Calculated properties

## B5N4P (space group I-4)
r2SCAN meta-GGA results
harmonic average of the effective mass of holes over crystal directions: 0.543 m₀

## ZnBr3 (space group C2, monoclinic)
DFT (PBEsol) results
harmonic average of the effective mass of holes over crystal directions: 1.892 m₀
VRH shear modulus G: 3.98 GPa
aggregate Young's modulus Y (VRH): 9.49 GPa
Poisson's ratio (Voigt–Reuss–Hill average): 0.192
polycrystalline P-wave velocity: 1.642 km/s

## Cs2Pb2I2Cl3Br (space group Amm2, orthorhombic)
r²SCAN+SOC results
harmonic average of the effective mass of holes over crystal directions: 0.198 m₀

## KLi2Bi (space group R-3m)
r2SCAN meta-GGA results
harmonic average of the effective mass of holes over crystal directions: 0.241 m₀

## Mg2SiSe4 (space group Fd-3m, cubic)
OFR2 results
remark: doubtful
harmonic average of the effective mass of holes over crystal directions: 0.237 m₀

## Sr3Se2Te (space group P-3m1)
r2SCAN meta-GGA results
harmonic average of the effective mass of holes over crystal directions: 0.499 m₀
VRH shear modulus G: 27.03 GPa
aggregate Young's modulus Y (VRH): 66.49 GPa
elastic modulus C11: 74.71 GPa
elastic modulus C12: 20.86 GPa

## KAg2SbCl6 (space group R-3, rhombohedral)
DFT-LDA results
remark: doubtful
harmonic average of the effective mass of holes over crystal directions: 4.553 m₀

## NaIrSSe (space group R3m, rhombohedral)
r2SCAN meta-GGA results
harmonic average of the effective mass of holes over crystal directions: 0.930 m₀

## SrCa4O5 (space group C2/m, monoclinic)
vdW-DF3-opt2 results
harmonic average of the effective mass of holes over crystal directions: 0.846 m₀

## Ga3Al2As2Sb3 (space group R3m, rhombohedral)
r2SCAN meta-GGA results
harmonic average of the effective mass of holes over crystal directions: 0.138 m₀

## Cs3K3BrCl2I3 (space group Cm, monoclinic)
DFT-LDA results
harmonic average of the effective mass of holes over crystal directions: 1.207 m₀
ΔE_mix vs. R3m CsKBrI and R3m CsKClI: 1.233 meV per atom

## Mg3Zn2S2SeTe2 (space group Cm, monoclinic)
LDA+U results
remark: doubtful
harmonic average of the effective mass of holes over crystal directions: 0.623 m₀